DFT results

As1 Cd1 P1 Sn1 (space group I2$_1$2$_1$2$_1$, #24), lithium substitutional on cadmium (Li$_{\mathrm{Cd}}$), growth conditions giving the lowest defect formation energy by r²SCAN+rVV10 with HSE06 band edges -> charge-state 0 formation energy (E$_F$ at the VB maximum) 0.94 eV, charge-state -1 formation energy (E$_F$ at the VB maximum) 0.96 eV